Simulation summary

| compound | space group | method | result |
|---|---|---|---|
| tetragonal Pt2TmSi2 | No. 139 | DFT-r2SCAN | density of states at the Fermi energy 0.52 per eV per atom |
| LaY3Pd12 | P4/mmm | DFT-r2SCAN | real dielectric function ε1(633 nm) 17; ε2 at 633 nm 12 |
| orthorhombic RhLaGe2 | No. 71 | DFT-r2SCAN | avg. Im ε_inter for λ from 800 to 2500 nm 29 |
| orthorhombic InNaK2Sb2 | No. 64 | r2SCAN+rVV10 | me* 0.29 m₀ |
| orthorhombic GaIrRuSc | No. 47 | DFT-r2SCAN | interband contribution to ε2 at 0.5 eV 37; interband contribution to ε2 at 0.75 eV 21; interband contribution to ε2 at 1 eV 12; interband contribution to ε2 at 1.25 eV 11; interband contribution to ε2 at 1.5 eV 11; interband contribution to ε2 at 2 eV 15 |
| monoclinic Se2IBr | No. 15 | r2SCAN+rVV10 | me* at 18° from [101] 0.096 m₀; me* at 21° from [10−1] 0.70 m₀; me* along b 3.2 m₀ |
| cubic SnGaRh | No. 216 | DFT-r2SCAN | N(EF) with SOC 0.50 per eV per atom |
| orthorhombic BeCaB14 | No. 74 | DFT-r2SCAN | energy above the hull (EAH) 1 meV per atom; cohesive energy of the solid 6.04 eV/atom; ρ_calc 2.72 g/cm^3 |
| cubic Al2Rh | No. 227 | DFT-r2SCAN | 4d-projected electron count per Rh site in the occupied bands 8.5; EF-referenced center of mass of the occupied Rh 4d partial DOS -3.25 eV; 3p-projected electron count per Al site in the occupied bands 2.1; EF-referenced center of mass of the occupied Al 3p partial DOS -4.17 eV |
| tetragonal MoWBa2O8 | No. 82 | DFT-r2SCAN | elastic stiffness constant C16 -11.4 GPa |
| monoclinic RhNi3W | No. 11 | DFT-r2SCAN | Drude plasma energy ħΩ_p 2.54 eV; √⟨v_F²⟩ 1.95 ×10⁵ m/s; bulk resistivity × electron mean free path 16.4 ×10⁻¹⁶ Ω m²; minimum plasma frequency 1.89 eV; maximum Drude plasma frequency 3.21 eV; ρλ product along the best axis 11.2 ×10⁻¹⁶ Ω m² |
| rhombohedral Ga2RhSr | No. 166 | DFT-r2SCAN | 4d-projected electron count per Rh site in the occupied bands 8.5; EF-referenced center of mass of the occupied Rh 4d partial DOS -2.53 eV; 4s-projected electron count per Ga site in the occupied bands 1.2; EF-referenced center of mass of the occupied Ga 4s partial DOS -6.72 eV; 4p-projected electron count per Ga site in the occupied bands 2.3; EF-referenced center of mass of the occupied Ga 4p partial DOS -2.91 eV |